At the r²SCAN+rVV10 level, a surface Ru atom (bonded to 9 Ru, and to Ti and I of the adsorbate; level with the adsorbate-free surface's top heavy atom; one of 3 alike) beside reacted TiI4 (split into I3Ti (on Ru) and I (on Ru)) on pristine ruthenium (0001) substrate (adsorbate coverage of 0.99 per nm²) (remark: other products may be lower) shows a shortest bond length Ru-Ru of 2.59 Å, a longest bond length Ru-Ru of 2.84 Å, a bond length Ru-Ti (to the adsorbate) of 2.44 Å and a bond length Ru-I (to the adsorbate) of 2.86 Å.